Simulation summary

Formula	Space group	System	Theory	Remark	ΔE_sub [eV]
orthorhombic Ca₂AgZn₃Sn₄	No. 21	point defect Pb_Sn (site 2 of 3), on 1 of 12 sublattice sites	LDA	-	0.16
rhombohedral Mo₃Co₃Al₂	No. 155	point defect Sn_Al, on 1 of 8 sublattice sites	r2SCAN+SOC	doubtful: it includes the strain energy of another functional's geometry	1.21
cubic MgSc₃S	No. 221	point defect Mn_Mg, on 1 of 8 sublattice sites	SOGGA	doubtful: it includes the strain energy of another functional's geometry	1.59
Ti6Rh7Al16	Fm-3m	Cd substituting for Al (9-fold site), 1 in 16	LDA	doubtful: it includes the strain energy of another functional's geometry	1.91
rhombohedral GaAl₄AsSb₄	No. 160	point defect Si_Sb (site 3 of 4), on 1 of 28 sublattice sites	PBEsol	doubtful	1.00
orthorhombic Al₅N₃O₃	No. 25	point defect S_O (2-fold site), on 1 of 12 sublattice sites	LDA	doubtful: it includes the strain energy of another functional's geometry	3.37
orthorhombic Pd₅Au₂Cu	No. 55	point defect Ni_Pd (site 3 of 3), on 1 of 20 sublattice sites	r²SCAN	-	0.27
monoclinic CrWN₂	No. 8	point defect Mn_Cr, on 1 of 8 sublattice sites	MACE-MPA-0 (machine-learned potential)	-	0.13